compound, system, theory, remark, base-10 logarithm of the uptake rate on Mo(110) relative to SiO2 at 350 °C
bare Mo(110) surface relative to amorphous SiO2 with 4.1 OH nm⁻², "initial uptake of bis(cyclopentadienyl)dihydridomolybdenum after the inhibitor acetylacetone (enol) (100 Pa; a layer with a one-molecule gap in each cell wherever it stays), precursor partial pressure 10 Pa", transition-state theory on optB88-vdW//r2SCAN+rVV10 (no better than guessing on published processes), "r2SCAN+rVV10 missed its lab check on sticking probabilities; first steps on ideal surfaces, not a film's selectivity; one patch of a glass that a learned potential made; the slab has a lower form; this approach missed its lab check on selectivity; uptake on Mo(110) may be too high; uptake on SiO2 may be too high", -10.8